{"compound": "an extra O atom in amorphous Ta39Al14N47", "system": "mean over cells", "method": "r2SCAN", "remark": "not checked against measurements; a lower path may have been missed; an unconverged hop may be higher; a learned potential made the glass", "zero-point correction to the activation energy of permeation (from triplet O2 gas) [eV]": 0.02}
{"compound": "excess nitrogen atom in a-TaC", "system": "mean across supercells", "method": "r2SCAN", "remark": "not checked against measurements; a cell of the glass isn't fully settled; the settled glass's own saddles weren't calculated, which makes the barrier unsure; the chain of hops may not join up in DFT; an unconverged hop may be higher; a learned potential made the glass", "zero-point vibrational energy correction to the activation energy of permeation, with respect to N₂ gas [eV]": 0.02}
{"compound": "excess sulfur atom in a-Ti₃₇Al₂₇C₃₆", "system": "mean across supercells", "method": "r2SCAN", "remark": "not checked against measurements; a cell of the glass isn't fully settled; the settled glass's own saddles weren't calculated, which makes the barrier unsure; a learned potential made the glass", "zero-point correction to the activation energy of permeation (from triplet S2 gas) [eV]": 0.02}